Calculated properties

Q: What does r2SCAN+rVV10 give for PdCs₅As₂ (#194)?
A: The main component Vzz of the EFG tensor at As is -5.91 ×10²¹ V/m², the η of the EFG at As is 0.00, the magnitude of e²qQ/h at the As site is 44.5 MHz and the As NQR frequency ν_NQR (highest line) is 22.2 MHz.

Task: estimate the r2SCAN result for Ta3B2As (P63/mmc).
Answer: main component Vzz of the EFG tensor at B 0.26 ×10²¹ V/m², η of the EFG at B 0.00, magnitude of e²qQ/h at the B site 0.253 MHz, B NQR frequency ν_NQR (highest line) 0.126 MHz, main component Vzz of the EFG tensor at As -1.88 ×10²¹ V/m² and η of the EFG at As 0.00

Task: estimate the r2SCAN result for TcNa₂Cl₂F₄ (#12).
Answer: main component Vzz of the EFG tensor at Na -1.14 ×10²¹ V/m², η of the EFG at Na 0.71, magnitude of e²qQ/h at the Na site 2.87 MHz, Na NQR frequency ν_NQR (highest line) 1.55 MHz, main component Vzz of the EFG tensor at Tc 6.21 ×10²¹ V/m² and η of the EFG at Tc 0.33

Q: What does r2SCAN give for VRb₂O₂F₃ (#62)?
A: The main component Vzz of the EFG tensor at V is -5.35 ×10²¹ V/m², the η of the EFG at V is 0.11, the magnitude of e²qQ/h at the V site is 6.73 MHz, the V NQR frequency ν_NQR (highest line) is 1.44 MHz, the main component Vzz of the EFG tensor at O is 3.89 ×10²¹ V/m² and the η of the EFG at O is 0.94.

Q: What does r2SCAN give for ScMg2Ga3 (P4/mmm)?
A: The main component Vzz of the EFG tensor at Sc is 1.30 ×10²¹ V/m², the η of the EFG at Sc is 0.00, the magnitude of e²qQ/h at the Sc site is 6.93 MHz, the Sc NQR frequency ν_NQR (highest line) is 1.48 MHz, the main component Vzz of the EFG tensor at Mg is 0.16 ×10²¹ V/m² and the η of the EFG at Mg is 0.00.

Q: What does r2SCAN+rVV10 give for Rb3Ce2YSe6 (C2/m)?
A: The main component Vzz of the EFG tensor at Y is 1.22 ×10²¹ V/m² and the η of the EFG at Y is 0.07.

Task: estimate the r2SCAN result for GdAl3C3 (P63/mmc).
Answer: main component Vzz of the EFG tensor at Gd -6.78 ×10²¹ V/m², η of the EFG at Gd 0.00, magnitude of e²qQ/h at the Gd site 208 MHz and Gd NQR frequency ν_NQR (highest line) 104 MHz

Task: estimate the r2SCAN result for AlV₃Nb₂ (#194).
Answer: main component Vzz of the EFG tensor at Nb -1.93 ×10²¹ V/m², η of the EFG at Nb 0.00, magnitude of e²qQ/h at the Nb site 15.0 MHz, Nb NQR frequency ν_NQR (highest line) 2.49 MHz, main component Vzz of the EFG tensor at V 3.55 ×10²¹ V/m² and η of the EFG at V 0.15